DFT results

PBEsol gives neutral V_{Mo} in Nb₄MoCN₄ (P3m1) (supercell size: 40 atoms) a N(E) within ~0.4 eV of E_F of 0.301 states/eV per atom.
AM05 gives neutral V_{Cu} in NiAgCu₂ (P4/mmm) (supercell size: 32 atoms) a N(E) within ~0.4 eV of E_F of 0.786 states/eV per atom.
PBEsol gives SrTiNiAs₂ (I4̄m2) (remark: without LO-TO splitting) a highest optical phonon frequency at Γ of 321 cm⁻¹.
HSE06 predicts that a thin (101̄0)-oriented layer of GdLa₂O₃ (about 9 Å thick, orientation given in the ordered crystal's axes, with yttrium in place of the outermost lanthanum) has a total magnetic moment per atom of 1.23 μ_B/atom.
SevenNet-l3i5+D3(BJ) (machine-learned potential) gives Al₂S₂Se (C2/m) a formation energy from the elements of -1.03 eV atom⁻¹.
LDA predicts that neutral V_{N} (site 6 of 8) in ScInAl₆N₈ (P3m1) (64-atom supercell, referenced to the pure elements) (remark: doubtful: it includes the strain energy of another functional's geometry) has an energy of formation of 5.74 eV.
r²SCAN gives neutral V_{Ca} in CaPb₂Te₃ (P3̄m1) (24-atom supercell, referenced to the pure elements) an energy of formation of 5.12 eV.
PBEsol gives Pb_{Sn} (site 4 of 4) in Ag₉Cu₃Sn₄ (Pm) (1 out of 8) a substitutional energy of 0.51 eV.
TM predicts that an atomically thin sheet of ruthenium(III) iodide (RuI₃) (R3̄) (3-layer-thick film) has a work function Φ of 5.34 eV.
r²SCAN predicts that FeIr₂Ga₄ (C2/m) has a calculated bandgap of 0.00 eV.
r2SCAN+D3(BJ) predicts that TiSn₃S₂Se₆ (P3m1) has a cell parameter a of 3.722 angstrom and a unit-cell parameter c of 24.43 angstrom.
HSE06 predicts that Ga_{Ge} in TiGeO₄ (Cmmm) (1 out of 4) (remark: doubtful: it includes the strain energy of another functional's geometry) has a substitutional energy of 2.01 eV.